Crystal & Space group & Method & Result & experiment \\
\hline
Al2ZnTe2Se2 & C2 & r²SCAN+rVV10 shifted to the HSE06 gap & index of refraction for b-polarized light (589 nm) 2.74; refractive index at 589 nm in a direction 8° from the a axis 2.75; refractive index (589 nm, nearly ⊥ ab plane) 2.78 & - \\
PdTlKBr4 & Pmmm & r²SCAN+rVV10 shifted to the HSE06 gap & refractive index for 589 nm light polarised parallel to the a-axis 1.87; index of refraction for b-polarized light (589 nm) 2.17; n_c(589 nm) 2.20 & - \\
Cu2NiO4 & I41/a & r²SCAN+U shifted to the HSE06 gap & real part of the refractive index at 589 nm with the electric field perpendicular to c 4.11; n_c(589 nm) 4.45 & - \\
FeO & C2/m & r²SCAN+U shifted to the HSE06 gap & refractive index n for 589 nm light polarised at 9° to the c axis 2.19; index of refraction for b-polarized light (589 nm) 2.20; refractive index at 589 nm nearly normal to the bc plane 2.27 & FeO (Fm-3m): refractive index = 2.38 (at 550 nm) \\
Cs4K3NaBr8 & R-3m & r²SCAN+rVV10 shifted to the HSE06 gap & real part of the refractive index at 589 nm with the electric field perpendicular to c 1.66; n_c(589 nm) 1.67 & - \\
CdK2CsH5 & I4/mcm & r²SCAN shifted to the HSE06 gap & real part of the refractive index at 589 nm with the electric field perpendicular to c 1.76; n_c(589 nm) 1.79 & - \\
Bi2Ba3F12 & P1 & r²SCAN shifted to the HSE06 gap & refractive index n at 47° from [010] (λ = 589 nm) 1.63; refractive index at 589 nm in a direction 21° from the a axis 1.65; refractive index n for 589 nm light polarised at 7° to the c axis 1.66 & - \\
AuPaP2O8 & C2/m & r²SCAN shifted to the HSE06 gap & index of refraction for b-polarized light (589 nm) 1.73; refractive index at 589 nm in a direction 32° from the a axis 1.74; refractive index n for 589 nm light polarised at 48° to the c axis 1.78 & - \\
LiNaCsH3 & Cmcm & r²SCAN shifted to the HSE06 gap & refractive index for 589 nm light polarised parallel to the a-axis 1.81; index of refraction for b-polarized light (589 nm) 1.81; n_c(589 nm) 1.82 & - \\
LaMg2TaN4 & Pmn21 & r²SCAN shifted to the HSE06 gap & refractive index for 589 nm light polarised parallel to the a-axis 2.44; index of refraction for b-polarized light (589 nm) 2.36; n_c(589 nm) 2.38 & - \\
Sr3AsBrCl2 & P4/mmm & r²SCAN+rVV10 shifted to the HSE06 gap & real part of the refractive index at 589 nm with the electric field perpendicular to c 2.25; n_c(589 nm) 2.19 & - \\
BaSr2In2O6 & I4/mmm & r²SCAN shifted to the HSE06 gap & real part of the refractive index at 589 nm with the electric field perpendicular to c 2.03; n_c(589 nm) 1.98 & - \\
UTh3Sr3N8 & R-3m & r²SCAN shifted to the HSE06 gap with spin–orbit coupling & real part of the refractive index at 589 nm with the electric field perpendicular to c 2.81; n_c(589 nm) 2.45 & - \\
FeN2H4PO4 & Pccn & r²SCAN shifted to the HSE06 gap & refractive index for 589 nm light polarised parallel to the a-axis 1.79; index of refraction for b-polarized light (589 nm) 1.89; n_c(589 nm) 1.84 & - \\
VPO5H & C2/c & r²SCAN+U shifted to the HSE06 gap & refractive index at 589 nm in a direction 57° from the a axis 1.99; index of refraction for b-polarized light (589 nm) 2.03; refractive index n for 589 nm light polarised at 28° to the c axis 2.15 & - \\
RhCaIO6 & P-31c & r²SCAN shifted to the HSE06 gap & real part of the refractive index at 589 nm with the electric field perpendicular to c 2.27; n_c(589 nm) 1.95 & - \\
C11H9Cl2NO5 & P-1 & r²SCAN+rVV10 shifted to the HSE06 gap & refractive index at 589 nm in a direction 17° from the a axis 1.77; refractive index n for 589 nm light polarised at 8° to the c axis 1.98; principal refractive index at 589 nm approximately along b* 2.39 & - \\
CmZnSbO & P4/nmm & r²SCAN shifted to the HSE06 gap & real part of the refractive index at 589 nm with the electric field perpendicular to c 3.97; n_c(589 nm) 3.93 & - \\
C16H20CuMo6N6O22 & P-1 & r²SCAN+rVV10 shifted to the HSE06 gap & refractive index at 589 nm in a direction 33° from the a axis 1.79; refractive index n at 43° from [010] (λ = 589 nm) 1.97; refractive index n for 589 nm light polarised at 20° to the c axis 2.02 & - \\
Mn2HgRb3Cl9 & P-3m1 & r²SCAN+U+rVV10 shifted to the HSE06 gap & real part of the refractive index at 589 nm with the electric field perpendicular to c 1.89; n_c(589 nm) 1.87 & - \\
Ag2RbPO4 & I-42m & r²SCAN shifted to the HSE06 gap & real part of the refractive index at 589 nm with the electric field perpendicular to c 1.82; n_c(589 nm) 1.81 & - \\
LuK3Si3O9 & Pmn2_1 & r²SCAN shifted to the HSE06 gap & refractive index for 589 nm light polarised parallel to the a-axis 1.57; index of refraction for b-polarized light (589 nm) 1.59; n_c(589 nm) 1.58 & - \\
CsCN7 & P212121 & r²SCAN shifted to the HSE06 gap & refractive index for 589 nm light polarised parallel to the a-axis 1.66; index of refraction for b-polarized light (589 nm) 1.86; n_c(589 nm) 1.80 & - \\
IrLiNa2H6 & P-3m1 & r²SCAN shifted to the HSE06 gap with spin–orbit coupling & real part of the refractive index at 589 nm with the electric field perpendicular to c 1.78; n_c(589 nm) 1.82 & - \\